Simulation summary

* Ni$_3$TeO$_6$ (space group R3), neutral Ni vacancy, Ni-rich: r²SCAN+U defect formation enthalpy ΔH$_f$ 4.46 eV
* Ca$_4$N$_2$S (space group I4$_1$/amd), (110) surface: r²SCAN+rVV10 surface formation energy 0.96 J m⁻²
* Cd$_3$Te$_2$S (space group Cc), (010) surface: band alignment in G0W0 (on r²SCAN's bands) G0W0 ionization potential 6.44 eV, G0W0 electron affinity of the most stable surface 4.69 eV
* Ga$_2$SiTe (space group I$\bar{4}$2d), (101) surface: r²SCAN+rVV10 electron affinity χ from a semilocal functional 3.70 eV, IE (semilocal DFT) 4.71 eV
* Zr$_7$O$_8$N$_4$ (space group P1), interstitial Br: DFT (r2SCAN) relaxation volume Ω$_{rel}$ of an interstitial bromine atom 25.3 Å^3, change in total magnetic moment of the cell on adding one Br atom 1 μ_B
* Zn$_4$InGaO$_7$ (space group P6$_3$/mmc): TASK theoretical E$_g$ 2.42 eV [observed: Zn4InGaO7 (amorphous): optical gap = 2.85 eV (298 K, nominal target composition, film Zn content differs, Tauc plot)]
* ZnV$_3$O$_7$ (space group Pnma), (100) surface: r²SCAN+U E$_{ads}$(H) on an anion -0.09 eV
* In4SnS8 (space group R3m), temperature: 300, doping: 20: r²SCAN's bands with HSE06's correction to the gap (with spin-orbit coupling) theoretical bandgap including spin-orbit coupling (negative if the bands overlap) 1.32 eV